{"compound": "magnesia", "space_group": "Fm-3m", "system": "under uniaxial tension along [100], all other stress components relaxed", "method": "r2SCAN", "remark": "not checked against measurements; in r2SCAN an instability sets in before the peak", "engineering tensile strain at the peak stress [%]": 17.5}
{"compound": "NiAl", "space_group": "Pm-3m", "system": "in tension along [110], other stresses relaxed", "method": "PBEsol", "remark": "not checked against measurements; in r2SCAN an instability sets in before the peak", "engineering tensile strain at the peak stress [%]": 20}
{"compound": "aluminium oxide", "space_group": "R-3c", "system": "corundum-type, [2-1-10] tensile loading, remaining stresses kept at zero", "method": "PBEsol", "remark": "not checked against measurements; in r2SCAN an instability sets in before the peak", "engineering tensile strain at the peak stress [%]": 15}
{"compound": "InSb", "space_group": "F-43m", "system": "in tension along [100], other stresses relaxed", "method": "r2SCAN", "remark": "not checked against measurements", "engineering tensile strain at the peak stress [%]": 30}
{"compound": "Cu", "space_group": "Fm-3m", "system": "in tension along [210], other stresses relaxed", "method": "r2SCAN", "remark": "not checked against measurements", "engineering tensile strain at the peak stress [%]": 7.5}
{"compound": "gallia", "space_group": "C2/m", "system": "β-Ga₂O₃ prototype, setting b < c < a, β = 104°, tensile axis ∥ [001], other σij = 0", "method": "PBEsol", "remark": "not checked against measurements; the functionals may not fail in the same way", "engineering tensile strain at the peak stress [%]": 7.1}
{"compound": "Ag", "space_group": "Fm-3m", "system": "in tension along [110], other stresses relaxed", "method": "PBEsol", "remark": "not checked against measurements", "engineering tensile strain at the peak stress [%]": 7.5}
{"compound": "purple gold", "space_group": "Fm-3m", "system": "fluorite structure, uniaxial tension along [111], all other stress components relaxed", "method": "PBEsol", "remark": "not checked against measurements", "engineering tensile strain at the peak stress [%]": 22.5}
{"compound": "TiN", "space_group": "Fm-3m", "system": "in tension along [221], other stresses relaxed", "method": "r2SCAN", "remark": "not checked against measurements; in r2SCAN an instability sets in before the peak", "engineering tensile strain at the peak stress [%]": 30}
{"compound": "LiTaO3", "space_group": "R3c", "system": "LiNbO3-type structure, in tension along [2-1-13], other stresses relaxed", "method": "r2SCAN", "remark": "not checked against measurements", "engineering tensile strain at the peak stress [%]": 8.8}
{"compound": "zirconium oxide", "space_group": "P4_2/nmc", "system": "tetragonal structure, in tension along [001], other stresses relaxed", "method": "r2SCAN", "remark": "not checked against measurements; in r2SCAN an instability sets in before the peak", "engineering tensile strain at the peak stress [%]": 17.5}
{"compound": "barium titanium oxide", "space_group": "P4mm", "system": "tetragonal perovskite structure, in tension along [100], other stresses relaxed", "method": "PBEsol", "remark": "not checked against measurements; in r2SCAN the structure is unstable, or nearly so, even before it's strained; earlier instabilities weren't tested", "engineering tensile strain at the peak stress [%]": 25}